First-principles data

Ru2Co4NiPt [P2/m], +1.5% biaxial strain in the (010) plane / PBE / longest Pt bond length in the first coordination shell 2.722 Å / ε⊥ (normal to the (010) plane) -0.975 %
TiTaNbC₃ [I4mm], (001) plane strained biaxially by +1.6% / CHGNet 0.3.0 (machine-learned potential) / mean atomic volume 11 A^3/atom
GeSi4 [R3m] / SCAN / CBM effective mass 0.27 mₑ
HfSeTe, two-dimensional crystal, biaxial strain ε∥ = +3.6% / HSE06 / IP 5.5 eV